* Ge on Zn's site near the interface of amorphous HfO2 on amorphous InGaZn4O7, 2.3 Å into the amorphous InGaZn4O7 from interface 1: TASK (remark: one site in one model; shallow levels aren't counted) stable charge across the gap of amorphous InGaZn4O7 2 e
* Sn on Zn's site near the interface of amorphous Al2O3 on amorphous InGaZn4O7, 6.8 Å into the amorphous InGaZn4O7 from interface 1: TASK (remark: one site in one model; shallow levels aren't counted) stable charge across the gap of amorphous InGaZn4O7 2 e